At the GGA-PBEsol level, Cu2MgCaSb2 (space group No. 164) shows an E_form of -0.4 eV per atom.